Simulation summary

Formula  Symmetry  System  Method  Result
ZrCu2Ga  Fm-3m  -  DFT-LDA  lowest optical phonon at the zone centre (negative if imaginary) 144.0 cm⁻¹
hexagonal NiGaO3  P6_3/mmc, #194  +0.5% biaxial strain in the (11-20) plane  DFT-LDA  density of states within about 0.2 eV of the Fermi level 0.263 states/eV per atom; spin polarisation near the Fermi level 98.04 %; largest spin moment on one atom 0.728 μB
monoclinic Cd3PBrI2  Pm, #6  +0.75% uniaxial strain along [010]  r2SCAN meta-GGA  longest distance from Br to its first shell of neighbours 2.864 Å; mean transverse strain -0.266 %
hexagonal YZn2Al3  P6/mmm, #191  -  r²SCAN+SOC  volume 17.9 Å³ per atom
Co3Ag2Al  C2/m  -  EAM (force field)  lowest optical phonon at the zone centre (negative if imaginary) 90.71 cm⁻¹
monoclinic Ba3Sr3P3ICl2  Cm, #8  -3.6% biaxial strain in the (001) plane  HSE12  volume 33.1 Å³ per atom
monoclinic NaMg2InSeS3  Cm, #8  -  r2SCAN meta-GGA  volume 25.4 Å³ per atom
monoclinic Rb2HfBr4I2  C2/m, #12  -1.2% uniaxial strain along [010]  DFT-LDA  computed smallest direct gap 2.702 eV
Rb2SeBr4  I4/mmm  +2% biaxial strain in the (110) plane  HSE06 hybrid DFT  computed smallest direct gap 2.975 eV
scheelite SrWO4  -  +0.75% uniaxial strain along [110]  MACE-MPA-0 (machine-learned potential)  energy relative to the unstrained cell 0.216 meV/atom; uniaxial stress, positive in tension 0.598 GPa
tetragonal CuInSiS4  I-4, #82  +1% biaxial strain in the (001) plane, other dimensions held  r2SCAN meta-GGA  lowest optical phonon at the zone centre (negative if imaginary) 83.55 cm⁻¹; mean electronic relative permittivity 6.207; long-wavelength refractive index (mean over directions) 2.491
hexagonal ScAgGa  P-6m2, #187  -  LDA (VWN)  computed band gap 0.00 eV
MgZn3Se4  Pm  -  DFT (PBEsol)  static dielectric constant 9.4
monoclinic ordered AgAlSe0.5S1.5  C2, #5  -  PET-OMAD-S (machine-learned potential)  transverse speed of sound in a polycrystal 2.055 km/s; elastic Debye temperature 248.4 K
trigonal ordered BeHg2Se2.5Te0.5  P3m1, #156  -  DFT (PBEsol)  bulk modulus 52 GPa
tetragonal InSn  P4/mmm, #123  -  r2SCAN meta-GGA  formation energy 0.12 eV per atom